First-principles data

formula, space group, method, result
Cs₂Te₂S, "Cc, No. 9", r²SCAN+rVV10, magnetic moment 0.00 μ_B/atom
CaNi2As2, I4/mmm, GGA-PBEsol, ΔEf -0.71 eV atom⁻¹